DFT results

Crystal, System, Theory, Remark, Result
"Si-doped GaAlAs2 (P-4m2, 1.4×10²¹ cm⁻³, 12.5% of Al sites substituted)", "ordered alloy, neutral dopants in a periodic supercell, undoped r2SCAN lattice parameters, without SOC", DFT-r2SCAN, not checked against measurements, "valence-band shift ΔEv relative to the undoped crystal, aligned at the host cores -0.073 eV; valence-band-edge spectral weight after doping 99 %; Si contribution to the valence band maximum 0.8 %; doping-induced conduction band edge shift (aligned at the host cores) -0.088 eV; Bloch spectral weight of the CB edge 98 %; Si contribution to the conduction band minimum 1.9 %"
InP (space group F-43m) doped with 6.1×10²⁰ cm⁻³ Al occupying 3.12% of the In sublattice, "ordered neutral dopants, r2SCAN+rVV10 lattice parameters of the pristine host, spin-orbit coupling neglected", HSE06 on r²SCAN geometries, not checked against measurements, "valence-band shift ΔEv relative to the undoped crystal, aligned at the host cores -0.021 eV; valence-band-edge spectral weight after doping 98 %; Al contribution to the valence band maximum 0.3 %; doping-induced conduction band edge shift (aligned at the host cores) 0.008 eV; Bloch spectral weight of the CB edge 100 %; Al contribution to the conduction band minimum 0.9 %"
BAs (F-43m) with S on 1.56% of the As sites (5.7×10²⁰ cm⁻³), "periodic array of neutral dopants, at the undoped r2SCAN lattice, no spin-orbit coupling", LAK on r²SCAN geometries, not checked against measurements, "valence-band shift ΔEv relative to the undoped crystal, aligned at the host cores -0.039 eV; valence-band-edge spectral weight after doping 99 %; S contribution to the valence band maximum 0.4 %; doping-induced conduction band edge shift (aligned at the host cores) -0.075 eV; Bloch spectral weight of the CB edge 95 %; S contribution to the conduction band minimum 4.6 %"
2H-MoSe2 (P63/mmc) with a substitutional Ru_Mo density of 6.7×10²⁰ cm⁻³ (4.17% of the Mo sublattice), "bulk layered crystal, periodic neutral dopants, undoped r2SCAN+rVV10 lattice, site symmetry mm2, no SOC", r²SCAN on r²SCAN+rVV10 geometries, "not checked against measurements; another form is close in energy, and other methods may prefer it", "valence-band shift ΔEv relative to the undoped crystal, aligned at the host cores -0.080 eV; valence-band-edge spectral weight after doping 85 %; Ru contribution to the valence band maximum 5.6 %; doping-induced conduction band edge shift (aligned at the host cores) -0.012 eV; Bloch spectral weight of the CB edge 67 %; Ru contribution to the conduction band minimum 3.1 %"
GaN (P63mc) at a doping level of 1.2×10²¹ cm⁻³ (2.78% substitution of Ga by Y), "periodic charge-neutral doping, pristine r2SCAN lattice constants, SOC not included", TASK on r²SCAN geometries, not checked against measurements, "valence-band shift ΔEv relative to the undoped crystal, aligned at the host cores -0.045 eV; valence-band-edge spectral weight after doping 98 %; Y contribution to the valence band maximum 1.1 %; doping-induced conduction band edge shift (aligned at the host cores) 0.049 eV; Bloch spectral weight of the CB edge 96 %; Y contribution to the conduction band minimum 0.9 %"
"Zn2SnO4 (P4122):Ga_Zn 6.25%, 1.5×10²¹ cm⁻³", "neutral dopants periodically arranged on sites of symmetry 2 with 6-fold oxygen coordination, undoped lattice constants from r2SCAN, SOC omitted", DFT-r2SCAN, "not checked against measurements; another form is close in energy, and other methods may prefer it", "valence-band shift ΔEv relative to the undoped crystal, aligned at the host cores -0.086 eV; valence-band-edge spectral weight after doping 92 %; Ga contribution to the valence band maximum 0.2 %; doping-induced conduction band edge shift (aligned at the host cores) -0.129 eV; Bloch spectral weight of the CB edge 99 %; Ga contribution to the conduction band minimum 2.5 %"
"Zn2SnO4 (P4122):Ti_Zn 6.25%, 1.5×10²¹ cm⁻³", "neutral dopants periodically arranged on sites of symmetry 2 with 6-fold oxygen coordination, undoped lattice constants from r2SCAN, SOC omitted", TASK on r²SCAN geometries, not checked against measurements, "valence-band shift ΔEv relative to the undoped crystal, aligned at the host cores -0.097 eV; valence-band-edge spectral weight after doping 87 %; Ti contribution to the valence band maximum 0.2 %; difference in valence band edge energy between spin channels (minority minus majority) 0.002 eV; doping-induced conduction band edge shift (aligned at the host cores) -0.051 eV; Bloch spectral weight of the CB edge 95 %"
"Zn2SnO4 (P4122):Hf_Sn 12.5%, 1.5×10²¹ cm⁻³", "periodic charge-neutral doping, pristine r2SCAN lattice constants, SOC not included", HSE06 on r²SCAN geometries, not checked against measurements, "valence-band shift ΔEv relative to the undoped crystal, aligned at the host cores -0.005 eV; valence-band-edge spectral weight after doping 99 %; Hf contribution to the valence band maximum 0.1 %; doping-induced conduction band edge shift (aligned at the host cores) 0.153 eV; Bloch spectral weight of the CB edge 96 %; Hf contribution to the conduction band minimum 0.9 %"